DFT results

When InRh₂Mn [P4/mmm, #123] (-2% (001) biaxial strain) is calculated with LAK, the net magnetic moment μ is 1.16 μB per atom.

When InHgCsF₆ [P312, #149] is calculated with DFT-r2SCAN, the m_e* is 0.75 mₑ.

When SnPb₂S₃ [Pmmn, #59] (-0.5% (001) biaxial strain) is calculated with PET-OMAD-S (machine-learned potential), the ΔE vs. the undeformed cell is 0.593 meV/atom and the average in-plane stress (σ_xx + σ_yy)/2 (tensile > 0) is -0.759 GPa.

When PdCo₄ [R-3m, #166] is calculated with MACE-MPA-0 (machine-learned potential), the compression modulus is 185 GPa.